With HSE06 on r2SCAN geometries, we obtain for an O atom (bonded to 2 In and 2 Zn at 2.09 to 2.28 Å) in amorphous oxide with a metal composition of In:Ga:Zn = 2:1:1 (quenched sample no. 5, free of defects) (remark: such values missed their lab check; a learned potential made the glass) an electric quadrupole coupling constant C_Q of the O-17 nucleus of -4.57 MHz. With LAK + Landauer transport, we obtain for an asymmetric 64° grain boundary in hexagonal close-packed ruthenium with boundary planes (8 -9 1 12)/(3 2 -5 -18) (remark: the same calculation in r2SCAN missed its lab check; a form of nearly equal energy has another resistance) a specific resistance (resistance × area) of 0.699 fΩ m², a mean reflection coefficient for electrons arriving from the (8 -9 1 12) grain of 53.8 %, a mean reflection coefficient for electrons arriving from the (3 2 -5 -18) grain of 55.7 % and a G/A (Landauer) of 0.7837 ×10¹⁵ S/m². Calculations on the transition state of the gas-phase silylation Ir(C2H4)2Cp + SiH4 → Ir(C2H4)2(SiH3) + CpH (singlet path, step 2 of 2) with ωB97X-D3(BJ) yield a d(Ir–C) for the bond broken by the reaction of 2.24 angstrom, a Mayer bond order (MBO) of the Ir–C bond cleaved during the reaction of 0.83, a d(H–Si) for the bond broken by the reaction of 2.44 angstrom, a Mayer bond order (MBO) of the H–Si bond cleaved during the reaction of 0.07, a separation of the iridium and silicon atoms between which the reaction forms a bond of 2.30 angstrom and a Mayer bond order of the Ir–Si bond formed in the reaction of 1.04. With HSE06, we obtain for a Li–vacancy defect pair (Li_Ga–V_N) in wurtzite gallium(III) nitride (space group #186) (spin magnetic moments of 1 and 0 μB in charge states 0 and -1, respectively, metastable in charge state -1) (remark: one charge is never the lowest (negative U); from an extrapolated curve; such barriers missed their lab check, and real ones can be far lower) a ΔE_b for hole capture, q = -1 (classical, from potential energy curves along the configuration coordinate) of 0.05 eV. Calculations on Na replacing Si (Na_Si) in tantalum disilicide (TaSi2) (space group #180) with r2SCAN yield a Na Bader charge of 0.72 e, a Na magnetic moment of 0.0 μ_B, a trace of the relaxation volume tensor of 8.1 Å^3, a shortest sodium-silicon distance of 2.62 angstrom and a shortest sodium-tantalum distance of 2.72 angstrom. Calculations on single Ni atom on free-standing graphene with a six-atom vacancy (one ring removed) whose 6 edge atoms are substituted by O (at the top of the penetration barrier) with r2SCAN+rVV10 (remark: the saddle is unconfirmed) yield a ΔE_def(sheet) of 0.10 eV. With ωB97M-V//ωB97X-D3(BJ), we obtain for the gas-phase ion-pair formation e⁻ + ZnCl2(PH3) → ZnCl2⁻ + PH3⁺ + e⁻ (remark: not checked against measurements) a 0 K thermochemical limit for the reaction of 9.12 eV. Calculations on a shorted capacitor of polar (Pca21) Hf0.5Zr0.5O2 (111) between Ru(0001) electrodes (6 cation planes thick, ordered alloy, hcp Ru strained to fit the film, abrupt single-domain model, polarization counted from cubic fluorite, with 1/2 O removed and 1/2 N added for each outermost cation at its top interface, polarized away from the top interface) with RPBE on r2SCAN+rVV10 geometries (remark: not checked against measurements) yield an electron barrier shift ΔΦ_e at the upper interface (nonstoichiometric minus stoichiometric) of -0.14 eV. With RPBE on r2SCAN geometries, we obtain for vacancy-assisted Pd migration in ruthenium monoaluminide (RuAl) (space group #221) (on the Ru sublattice, in a pair with one Ru vacancy) (remark: the same calculation in r2SCAN missed its lab check) an activation energy of diffusion at a fixed vacancy concentration of 2.06 eV. With CCSD(T)//ωB97X-D3(BJ), we obtain for the gas-phase dissociative ionization e⁻ + MoO(OEt) → Mo(OEt)⁺ + O + 2 e⁻ (remark: not checked against measurements; some of this molecule's thresholds have a large triples correction) a 0 K thermochemical limit for the reaction of 13.89 eV. Calculations on a freestanding 2H-phase MoS2 monolayer with one Mo atom replaced by Nb under 2% in-plane biaxial compression with r2SCAN+rVV10 (remark: a lower bound, as the guest's own compounds aren't counted; not checked against measurements) yield a neutral defect formation energy (Mo-rich, Nb from bcc Nb) of -0.15 eV and a neutral defect formation energy (S-rich, Nb from bcc Nb) of -2.88 eV. Calculations on Mo on Ni's site in amorphous Ni55W45 (mean over sites) with PBEsol on r2SCAN geometries (remark: not checked against measurements; a learned potential made the glass; only 1 site gave a value; sites were chosen for an easy hop of the host's atom) yield a ΔE‡ for the hop into a neighboring Ni vacancy of 0.18 eV.